r²SCAN run on cubic dirhodium phosphide (Rh2P) in No. 225 finished: plasma frequency = 6.9 eV, RMS Fermi speed = 0.91 ×10⁶ m/s, logarithmic average phonon frequency ω_log = 20 meV, coupling-weighted RMS phonon energy = 27 meV, λ⟨(ħω)²⟩ = 130 meV², phonon energy ħω where cumulative λ(ω) reaches λ/2 = 19 meV
PBEsol + SOC run on HfPtAl in P-62m finished: plasma frequency = 2.9 eV, RMS Fermi speed = 0.32 ×10⁶ m/s, density of states at the Fermi level for both spins = 0.54 per eV per atom, EPC constant λ = 0.65, transport electron-phonon coupling constant = 0.73, median phonon energy weighted by α_tr²F(ω)/ω = 7.7 meV
r²SCAN run on SrCu2Ga in R-3m finished: ωp (E ∥ a) = 7.0 eV, c-axis plasma frequency = 2.4 eV
r²SCAN run on orthorhombic NiCuAuZn in No. 47 finished: plasma frequency = 5.4 eV, RMS Fermi speed = 0.79 ×10⁶ m/s, logarithmic average phonon frequency ω_log = 14 meV, coupling-weighted RMS phonon energy = 16 meV, λ⟨(ħω)²⟩ = 36 meV², phonon energy ħω where cumulative λ(ω) reaches λ/2 = 14 meV
r²SCAN run on monoclinic ordered Zr0.5Ti0.5Te2 in No. 10 finished: plasma frequency = 1.8 eV, RMS Fermi speed = 0.37 ×10⁶ m/s, density of states at the Fermi level for both spins = 0.29 per eV per atom, EPC constant λ = 0.35, transport electron-phonon coupling constant = 0.54, median phonon energy weighted by α_tr²F(ω)/ω = 11 meV
r²SCAN run on tetragonal CaIr2Si2 in No. 139 finished: plasma frequency = 4.6 eV, RMS Fermi speed = 0.73 ×10⁶ m/s, density of states at the Fermi level for both spins = 0.25 per eV per atom, EPC constant λ = 0.21, transport electron-phonon coupling constant = 0.22, median phonon energy weighted by α_tr²F(ω)/ω = 20 meV
r²SCAN run on hexagonal La5Sb3Br in No. 193 finished: ωp (E ∥ a) = 1.7 eV, c-axis plasma frequency = 3.2 eV
r²SCAN run on LaMg2 in P63/mmc finished: plasma frequency = 2.4 eV, RMS Fermi speed = 0.26 ×10⁶ m/s, logarithmic average phonon frequency ω_log = 8.1 meV, coupling-weighted RMS phonon energy = 12 meV, λ⟨(ħω)²⟩ = 110 meV², phonon energy ħω where cumulative λ(ω) reaches λ/2 = 6.8 meV
r²SCAN run on NiAs-type ScTe in P63/mmc finished: plasma frequency = 3.1 eV, RMS Fermi speed = 0.38 ×10⁶ m/s, logarithmic average phonon frequency ω_log = 15 meV, coupling-weighted RMS phonon energy = 18 meV, λ⟨(ħω)²⟩ = 110 meV², phonon energy ħω where cumulative λ(ω) reaches λ/2 = 15 meV
r²SCAN run on hexagonal YCuGe in No. 194 finished: ωp (E ∥ a) = 3.0 eV, c-axis plasma frequency = 1.7 eV
r²SCAN run on orthorhombic Sc5AsS4 in No. 71 finished: ωp (E ∥ a) = 5.4 eV, b-axis plasma energy = 5.9 eV, c-axis plasma frequency = 4.9 eV
PBEsol + SOC run on tetragonal LaIr2Si2 in No. 129 finished: plasma frequency = 3.7 eV, RMS Fermi speed = 0.43 ×10⁶ m/s, logarithmic average phonon frequency ω_log = 14 meV, coupling-weighted RMS phonon energy = 21 meV, λ⟨(ħω)²⟩ = 220 meV², phonon energy ħω where cumulative λ(ω) reaches λ/2 = 13 meV
r²SCAN run on hexagonal ThRhSn in No. 189 finished: ωp (E ∥ a) = 1.6 eV, c-axis plasma frequency = 2.9 eV
r²SCAN run on tetragonal ThPd2Si2 in No. 139 finished: plasma frequency = 4.9 eV, RMS Fermi speed = 0.63 ×10⁶ m/s, density of states at the Fermi level for both spins = 0.43 per eV per atom, EPC constant λ = 0.40, transport electron-phonon coupling constant = 0.41, median phonon energy weighted by α_tr²F(ω)/ω = 12 meV
r²SCAN run on orthorhombic Zr2Al3 in No. 43 finished: plasma frequency = 3.2 eV, RMS Fermi speed = 0.38 ×10⁶ m/s, logarithmic average phonon frequency ω_log = 19 meV, coupling-weighted RMS phonon energy = 24 meV, λ⟨(ħω)²⟩ = 190 meV², phonon energy ħω where cumulative λ(ω) reaches λ/2 = 19 meV
r²SCAN run on tetragonal BaCuAl6 in No. 123 finished: ωp (E ∥ a) = 5.1 eV, c-axis plasma frequency = 3.1 eV